Simulation summary

InGaSSe2 in Cc was studied in optB86b-vdW (remark: doubtful: it includes the strain energy of another functional's geometry), where its ΔH$_f$ equals -0.53 eV atom⁻¹.
Within DFT (r2SCAN), ordered Si$_{0.125}$Ge$_{0.875}$ in I$\bar{4}$2m, no. 121 is found to have a ΔH$_f$ of 0.00 eV atom⁻¹.
Cs2K2ZnSb2 in R-3m was studied in DFT-LDA, where its ΔH$_f$ equals -0.46 eV atom⁻¹.
Within DFT (r2SCAN), InAuO$_2$ in P6$_3$/mmc, no. 194 is found to have a ΔH$_f$ of -1.17 eV atom⁻¹.
ScSbO$_4$ in C2/m, no. 12 was studied in optB88-vdW (remark: doubtful: it includes the strain energy of another functional's geometry), where its ΔH$_f$ equals -2.49 eV atom⁻¹.
K$_3$NbSeTe$_3$ in R3m, no. 160 was studied in r2SCAN+D3(BJ) (remark: doubtful: it includes the strain energy of another functional's geometry), where its ΔH$_f$ equals -1.04 eV atom⁻¹.
Within DFT (PBEsol), HfPtNiCu in Pmmm, no. 47 is found to have a ΔH$_f$ of -0.51 eV atom⁻¹.
ordered Cs$_3$TeSe$_{0.5}$S$_{0.5}$ in P3, no. 143 was studied in hybrid DFT (HSE06) (remark: doubtful: it includes the strain energy of another functional's geometry), where its ΔH$_f$ equals -1.11 eV atom⁻¹.
Within DFT (PBEsol), ordered PbS$_{0.25}$Se$_{0.5}$Te$_{0.25}$ in P4mm, no. 99 is found to have a ΔH$_f$ of -0.47 eV atom⁻¹.
NiCu$_3$ in Pm$\bar{3}$m, no. 221 was studied in DFT-LDA, where its ΔH$_f$ equals 0.01 eV atom⁻¹.
Pb2CdSe2Te in P-3m1 was studied in r2SCAN-L, where its ΔH$_f$ equals -0.58 eV atom⁻¹.
Within SevenNet-0 (machine-learned potential), Zr$_2$CrFe$_3$ in R$\bar{3}$m, no. 166 (remark: not the ground state) is found to have a ΔH$_f$ of -0.27 eV atom⁻¹.
Within DFT (PBEsol), Mo$_3$Rh$_2$Co in P$\bar{6}$m2, no. 187 is found to have a ΔH$_f$ of -0.01 eV atom⁻¹.
HfPt in Pmma, no. 51 was studied in hybrid DFT (HSE06), where its ΔH$_f$ equals -1.13 eV atom⁻¹. In the lab, HfPt (phase not stated) shows a formation enthalpy of -226.7 kJ/mol (crystal structure not reported).
MgAu2Sn in P4/mmm was studied in PBEsol+SOC, where its ΔH$_f$ equals -0.32 eV atom⁻¹.
Within DFT-LDA, Ru$_2$Rh in P$\bar{6}$m2, no. 187 (remark: doubtful: it includes the strain energy of another functional's geometry) is found to have a ΔH$_f$ of 0.02 eV atom⁻¹.